Formula, Symmetry, Theory, Result, expt.
inverse spinel MnFe₂O₄, "P4₁22, no. 91", r2SCAN+U, max. atomic moment 4.12 Bohr magnetons; magnetic polarization J 0.76 T; energy by which FM order is favored over the best competing order -269 meV per magnetic atom, "MnFe2O4 (spinel, Fd-3m): ordered moment = 4.6 μB (for Mn, 4.2 K, tetrahedral A site, neutron diffraction), saturation magnetisation = 0.503 T (293 K)"
triclinic AuVCl₆, "P1̄, no. 2", r2SCAN+U+rVV10, volume per atom 27 Å³/atom, -
ZrCoRh2, P4/mmm, r2SCAN meta-GGA, volume per atom 15 Å³/atom, -
trigonal NaFe₅O₈, "P3̄c1, no. 165", r2SCAN+U, max. atomic moment 3.95 Bohr magnetons; magnetic polarization J 0.00 T; energy by which FM order is favored over the best competing order -258 meV per magnetic atom, -